compound, symmetry, case, theory, remark, "classical h⁺ capture barrier (CCD curve crossing, q_initial = +1) [eV]", Marcus barrier for hole capture in charge state +1 [eV]
monoclinic HfO2, P21/c, "Pd on Hf's site, net spin 2 μB at charge +2 and 1 μB at charge +1", HISS, "the host also self-traps holes; such barriers missed their lab check, and real ones can be far lower", 0.03, 0.03